Calculated properties

| Compound | System | Theory | Remark | Result |
|---|---|---|---|---|
| InGaZnO4 in a low-density amorphous state at 4.75 g/cm³ | O atom (of a hydroxyl; neighbours In at 2.08 Å (which has 4 O), In at 2.18 Å (6 O); H at 0.977 Å; 0.98 Å from the defect) at interstitial H (charge -1; as a hydroxyl; nearest metals In at 2.6 Å, Zn at 2.7 Å, In at 2.7 Å, Ga at 3.0 Å and Ga at 3.1 Å) | HSE06 on r²SCAN geometries | such values missed their lab check; a learned potential made the glass; metals trap two of the electrons, and in HSE06 such forms are almost never as stable as charge +1; the sign means little, as η is near 1 | quadrupole coupling C_Q of ¹⁷O 6.06 MHz; field-gradient asymmetry η 1 |
| amorphous In-Ga-Zn oxide (In:Ga:Zn = 4:2:3) | O atom (bonded to 2 In, 1 Ga and 1 Zn at 1.86 to 2.33 Å), defect-free, quenched sample 3 | DFT-r2SCAN | such values missed their lab check; a learned potential made the glass | quadrupole coupling C_Q of ¹⁷O -2.45 MHz; field-gradient asymmetry η 0.39 |
| amorphous InGaO_x (In/Ga = 1/1) | O atom (bonded to 1 In and 2 Ga at 1.87 to 2.10 Å), quenched, defect-free, sample ID 4 | HSE06 on r²SCAN geometries | such values missed their lab check; a learned potential made the glass | quadrupole coupling C_Q of ¹⁷O 6.66 MHz |
| amorphous In-Ga-Zn oxide (In:Ga:Zn = 1:3:2) | O atom (bonded to 3 Ga and 1 Zn; 3.21 Å from the defect) at interstitial H (charge +1; as a hydroxyl; nearest metals Zn at 2.4 Å, Zn at 2.5 Å, In at 2.6 Å, Ga at 2.6 Å and In at 2.7 Å) | DFT-r2SCAN | such values missed their lab check; a learned potential made the glass | quadrupole coupling C_Q of ¹⁷O 2.02 MHz; field-gradient asymmetry η 0.89 |
| amorphous In-Zn oxide (In:Zn = 1:5) | O atom (bonded to 1 In and 3 Zn at 1.94 to 2.17 Å) (the higher in coupling of 2 such), defect-free, quenched sample 1 | HSE06 on r²SCAN geometries | such values missed their lab check; a learned potential made the glass | quadrupole coupling C_Q of ¹⁷O 2.78 MHz |
| a-In2O3 | O atom (bonded to 3 In; 3.75 Å from the defect) at interstitial H (charge +1; as a hydroxyl; nearest metals In at 2.6 Å, In at 2.6 Å, In at 2.6 Å, In at 3.1 Å and In at 3.5 Å) | HSE06 on r²SCAN geometries | such values missed their lab check; a learned potential made the glass | quadrupole coupling C_Q of ¹⁷O 6.03 MHz |
| amorphous In-Ga-Zn oxide (In:Ga:Zn = 3:1:2) | O atom (bonded to 3 In and 1 Zn at 2.09 to 2.29 Å), defect-free, quenched sample 7 | r²SCAN with semicore states | such values missed their lab check; a learned potential made the glass; the sign means little, as η is near 1 | quadrupole coupling C_Q of ¹⁷O -2.21 MHz |
| amorphous oxide with a metal composition of In:Ga:Zn = 4:1:1 | O atom (bonded to 4 In; 3.11 Å from the defect) at interstitial H (charge -1; as a hydroxyl; nearest metals Ga at 2.4 Å, In at 2.6 Å, In at 2.7 Å, In at 2.8 Å and In at 3.2 Å) | HSE06 on r²SCAN geometries | such values missed their lab check; a learned potential made the glass; metals trap two of the electrons, and in HSE06 such forms are almost never as stable as charge +1; includes a lasting rearrangement of the glass | quadrupole coupling C_Q of ¹⁷O 2.65 MHz |
| amorphous InGaO_x (In/Ga = 1/5) | O atom (bonded to 1 In and 2 Ga; 3.77 Å from the defect) at an O vacancy (charge +2; the missing O was bonded to 2 In and 2 Ga; nearest metals Ga at 2.0 Å, In at 2.4 Å, In at 3.0 Å, Ga at 3.1 Å and In at 3.3 Å) | HSE06 on r²SCAN geometries | such values missed their lab check; a learned potential made the glass; includes a lasting rearrangement of the glass | quadrupole coupling C_Q of ¹⁷O 5.58 MHz |
| amorphous oxide with a metal composition of In:Ga:Zn = 10:1:1 | O atom (bonded to 3 In and 1 Ga; to 2 In, 1 Ga and 1 Zn without the defect; 3.64 Å from the defect) at an O vacancy (charge 0; the missing O was bonded to 2 In and 1 Ga; nearest metals In at 1.7 Å, In at 1.8 Å, Ga at 2.2 Å, In at 3.6 Å and Zn at 3.8 Å) | HSE06 on r²SCAN geometries | such values missed their lab check; a learned potential made the glass; it may ionize in a larger cell | quadrupole coupling C_Q of ¹⁷O 1.89 MHz |
| amorphous InZnO_x (In/Zn = 1/3) | O atom (bonded to 1 In and 2 Zn; 3.53 Å from the defect) at interstitial H (charge -1; as H on metal; nearest metals In at 2.0 Å, In at 2.1 Å, Zn at 2.4 Å, Zn at 2.6 Å and Zn at 2.7 Å) | DFT-r2SCAN | such values missed their lab check; a learned potential made the glass; usually not the lowest form at this charge | quadrupole coupling C_Q of ¹⁷O 3.76 MHz; field-gradient asymmetry η 0.80 |
| amorphous In-Ga-Zn oxide (In:Ga:Zn = 2:1:2) | O atom (bonded to 1 In, 1 Ga and 1 Zn; 2.81 Å from the defect) at an O vacancy (charge +2; the missing O was bonded to 2 In, 1 Ga and 1 Zn; nearest metals Zn at 2.0 Å, Ga at 2.4 Å, In at 2.4 Å, In at 2.4 Å and Zn at 3.2 Å) | LAK on r²SCAN geometries | such values missed their lab check; a learned potential made the glass; includes a lasting rearrangement of the glass | quadrupole coupling C_Q of ¹⁷O 3.34 MHz |